We ran LDA on the (110) facet of CsCl-type CoSc (13.0 Å film) (remark: doubtful: it includes the strain energy of another functional's geometry) and found that its surface energy is 2.09 J/m2.
We ran r2SCAN on Nb substituting for Sc in 2H-ScCuO2 (P63/mmc) (1 in 8) and found that its net spin moment of the cell is 2 μB.
We ran evGW0@r2SCAN on a neutral Sc antisite on the Al site (Sc_{Al}) in InAlScYN4 (P2/m, monoclinic) (32-atom cell) and found that its calculated widest gap near the Fermi level is 2.211 eV and its calculated gap between filled and empty levels is 2.211 eV.
We ran SevenNet-0 (machine-learned potential) on RuSrP (P4/nmm, tetragonal) and found that its volume is 25.3 Å³/atom.
When neutral interstitial Cl (Cl_{i}) in MnCl4 (manganese tetrachloride) (P2/c, monoclinic) (30-atom cell, Cl-rich) is calculated with MACE-MPA-0 (machine-learned potential) (remark: doubtful: it includes the strain energy of another functional's geometry), the formation energy is 1.14 eV.
We ran PET-OMat-S (machine-learned potential) on a neutral Ru antisite on the Ni site (Ru_{Ni}) in Al5Ni4Ru (P4/m, tetragonal) (30-atom cell, from the pure elements) and found that its formation energy is -0.07 eV.
We ran r2SCAN on the (001) facet of Sn6Co4Y (I-42m, tetragonal) (9.3 Å film) and found that its surface energy is 1.04 J/m2.
We ran optB88-vdW on Mo5W4 (I4/mmm, tetragonal) and found that its density of states within about 0.4 eV of the Fermi level is 0.596 states/eV per atom.
We ran r2SCAN on LaFe2AlO6 (Imm2) and found that its formation energy is -2.41 eV/atom.
When S substituting for O in NiPtO3 (R-3) (1 in 24) is calculated with r2SCAN0 (remark: not the ground state), the calculated widest gap near the Fermi level is 3.785 eV, the calculated gap between filled and empty levels is 3.785 eV, the net spin moment of the cell is 16 μB and the largest spin moment on one atom is 1.776 μB.
We ran PBEsol on Nb2Ta6Ti (P-3m1, trigonal) and found that its lowest optical phonon at the zone centre (negative if imaginary) is 51.96 cm⁻¹.
When In-site Zn (Zn_{In}) (site 1 of 2) in In3Ca2 (Fdd2, orthorhombic) (1 in 18) is calculated with vdW-DF-cx (remark: doubtful: it includes the strain energy of another functional's geometry), the substitution energy is 0.65 eV.
We ran r2SCAN on the neutral O interstitial (O_{i}) in Chevrel-phase Mo6KS8 (30-atom cell) and found that its density of states within about 0.4 eV of the Fermi level is 0.461 states/eV per atom.
We ran r2SCAN on O-site F (F_{O}) in Cu2LuLaO2Se2 (P4mm, tetragonal) (1 in 8) and found that its substitution energy is 1.02 eV.
When the (010) facet of FeNbGe (Pnma, orthorhombic) (7.6 Å film) is calculated with HSE06, the net magnetic moment is 0.84 μB/atom.
We ran HSE06+D3(BJ) on a neutral Te vacancy (site 2 of 2) in Al2Te2ClI (Cm) (36-atom cell, from the pure elements) (remark: doubtful: it includes the strain energy of another functional's geometry) and found that its formation energy is 2.99 eV.
When Hf8C3N2 (C2/m, monoclinic) is calculated with r2SCAN, the lattice constant a is 11.23 Å, the lattice constant b is 6.471 Å and the lattice constant c is 5.646 Å.
We ran rMS-RPBEl on a neutral Te vacancy (site 2 of 3) in Sc5SbTe5 (P-1) (33-atom cell, from the pure elements) (remark: doubtful: it includes the strain energy of another functional's geometry) and found that its formation energy is 3.42 eV.
When a neutral N interstitial in Ir (C2/m) (27-atom cell, from the pure elements) is calculated with r2SCAN (remark: doubtful), the formation energy is 3.20 eV.
When the (010) facet of AlIn2As3 (Imm2, orthorhombic) (18.9 Å film) is calculated with PET-OMat-S (machine-learned potential), the surface energy is 0.47 J/m2.
We ran PBEsol+DMFT on L12 Ni3Mn (Pm-3m, cubic) and found that its largest lasting moment of a d shell in the paramagnet is 3.439 μB and its largest instantaneous moment of a d shell is 3.619 μB.
We ran PBEsol on Ga2CrAlO6 (R3) and found that its Poisson's ratio (Hill average) is 0.289, its longitudinal speed of sound in a polycrystal is 8.248 km/s, its transverse speed of sound in a polycrystal is 4.490 km/s and its elastic Debye temperature is 706.6 K.
We ran rev-vdW-DF2 on a neutral Se-site vacancy (V_{Se}) (site 2 of 2) in Pt3S2Se2Te2 (P3m1, trigonal) (36-atom cell) (remark: doubtful) and found that its density of states within about 0.4 eV of the Fermi level is 0.363 states/eV per atom.
When the (10-10) facet of Ni2W (P6/mmm, hexagonal) (3.5 Å film) is calculated with BEEF-vdW, the net magnetic moment is 0.53 μB/atom.
We ran PBEsol on As-site Sn (Sn_{As}) (site 4 of 4) in Ga6InAs7 (Imm2, orthorhombic) (1 in 14) and found that its substitution energy is 1.38 eV.
We ran r2SCAN+rVV10 on Au-site Pt (Pt_{Au}) in AuK5O2Te (P4/mmm, tetragonal) (1 in 4) and found that its net spin moment of the cell is 1 μB and its largest spin moment on one atom is 0.439 μB.
We ran PBEsol+DMFT on neutral interstitial F (F_{i}) in VF3 (vanadium(III) fluoride) (Pm-3m, cubic) (32-atom cell) and found that its largest lasting moment of a d shell in the paramagnet is 1.824 μB and its largest instantaneous moment of a d shell is 1.992 μB.
When Te-site Bi (Bi_{Te}) (site 1 of 2) in ordered PtS0.4Se1.2Te0.4 (P1, triclinic) (1 in 4) is calculated with rev-vdW-DF2, the density of states within about 0.4 eV of the Fermi level is 0.264 states/eV per atom.
When Cr2Sc2CSi2 (C2/m, monoclinic) is calculated with SevenNet-0 (machine-learned potential), the lowest optical phonon at the zone centre (negative if imaginary) is 149.5 cm⁻¹.
When the (100) surface of Pb3Sn2SeTe4 (Imm2) (8.9 Å film) is calculated with HISS, the calculated band gap is 1.05 eV.
We ran HSE06 on Cu substituting for Au in Ca2PtAu (P4/mmm) (1 in 8) and found that its density of states within about 0.4 eV of the Fermi level is 0.365 states/eV per atom.
We ran MN15 on ordered Ga0.5Al0.5Te (P-6m2, hexagonal) and found that its calculated widest gap near the Fermi level is 2.376 eV and its calculated gap between filled and empty levels is 2.376 eV.